Simulation summary

| compound | symmetry | system | theory | result |
|---|---|---|---|---|
| cubic Se3S | Im-3m | - | PW91 | density of states within about 0.4 eV of the Fermi energy 0.484 states/eV per atom |
| monoclinic Li4CuFeCl8 | C2/m | - | GGA-PBEsol | density of states within about 0.4 eV of the Fermi energy 0.296 states/eV per atom; spin polarization near EF -51.25 %; largest local magnetic moment (spin contribution) 3.603 μ_B |
| orthorhombic TiMo3S4Se4 | Pmm2 | V_Se^0 (next to 1 Mo and 2 Ti), 24-atom cell | DFT-LDA | density of states within about 0.4 eV of the Fermi energy 0.209 states/eV per atom |
| awaruite (FeNi3) | - | Fe_Ni^0, 32-atom cell | r²SCAN | density of states within about 0.4 eV of the Fermi energy 0.549 states/eV per atom; spin polarization near EF -54.62 %; total spin magnetic moment of the cell 43.39 μ_B; largest local magnetic moment (spin contribution) 3.293 μ_B |
| tetragonal Ge3Sn | P-4m2 | - | r²SCAN | density of states within about 0.4 eV of the Fermi energy 0.038 states/eV per atom |
| orthorhombic PdNiGeSi | Pmm2 | Sn_Ge, 12.5% Sn | GGA-PBE | density of states within about 0.4 eV of the Fermi energy 0.303 states/eV per atom |
| monoclinic SnGeSi5C5 | Cm | - | GGA-PBEsol | density of states within about 0.4 eV of the Fermi energy 0.152 states/eV per atom |
| tetragonal Pd5TlAs | P4/mmm | V_Tl^0, 28-atom cell | r²SCAN | density of states within about 0.4 eV of the Fermi energy 0.307 states/eV per atom |
| hexagonal Li2CuP | P63/mmc | Cd_Li, 1 in 16 | r²SCAN | density of states within about 0.4 eV of the Fermi energy 0.082 states/eV per atom |
| cubic CuCr2Se4 | Fd-3m | N_i^0, 28-atom cell | r²SCAN | density of states within about 0.4 eV of the Fermi energy 0.264 states/eV per atom; spin polarization near EF 53.79 %; total spin magnetic moment of the cell 19.53 μ_B; largest local magnetic moment (spin contribution) 2.730 μ_B |
| trigonal Ta2NbWC4 | P3m1 | V_W^0, 32-atom cell | GGA-PBEsol | density of states within about 0.4 eV of the Fermi energy 0.267 states/eV per atom |
| LaGa2 | P6/mmm | - | r2SCAN+D4 | density of states within about 0.4 eV of the Fermi energy 0.478 states/eV per atom |
| tetragonal YCo2B2 | I4/mmm | Fe_Co, 1 in 10 | r²SCAN | density of states within about 0.4 eV of the Fermi energy 0.366 states/eV per atom |
| tetragonal AgNiAl | I4mm | - | r²SCAN | density of states within about 0.4 eV of the Fermi energy 0.386 states/eV per atom |
| tetragonal VIr3 | I4/mmm | - | r²SCAN | density of states within about 0.4 eV of the Fermi energy 0.727 states/eV per atom |
| tetragonal IrCu4Al5 | P4/m | V_Cu^0, 30-atom cell | vdW-DF-cx | density of states within about 0.4 eV of the Fermi energy 0.249 states/eV per atom |
| L12 scandium trialuminide | - | Ti_Sc, 6.25% Ti | r2SCAN+D3(BJ) | density of states within about 0.4 eV of the Fermi energy 0.299 states/eV per atom |
| tetragonal Hf2CoCu | P4/mmm | V_Hf^0, 32-atom cell | r²SCAN | density of states within about 0.4 eV of the Fermi energy 0.733 states/eV per atom |
| Fe2Pt3Pd3 | P4mm | Cu substituting for Fe (next to 8 Pd and 4 Pt), 25% Cu | r²SCAN | density of states within about 0.4 eV of the Fermi energy 0.760 states/eV per atom; spin polarization near EF -23.70 %; total spin magnetic moment of the cell 14.4 μ_B; largest local magnetic moment (spin contribution) 3.516 μ_B |
| tetragonal NaAgSc2Te3Se | P4/mmm | - | r²SCAN | density of states within about 0.4 eV of the Fermi energy 0.260 states/eV per atom |
| rhombohedral Hf8C5 | R-3m | Zr_Hf (3-fold site), 1 in 16 | DFT-LDA | density of states within about 0.4 eV of the Fermi energy 0.415 states/eV per atom |
| orthorhombic Ti2MoReS8 | Pmm2 | - | PBE+D3(BJ) | density of states within about 0.4 eV of the Fermi energy 0.435 states/eV per atom |
| hexagonal BiTaS4 | P-6m2 | - | DFT-LDA | density of states within about 0.4 eV of the Fermi energy 0.648 states/eV per atom |
| La5Pb3 | P63/mcm | - | GGA-PBE | density of states within about 0.4 eV of the Fermi energy 1.097 states/eV per atom |